At the DFT (r2SCAN) level, Ti2NiSi [#123] shows a heat of formation of -0.53 eV/atom.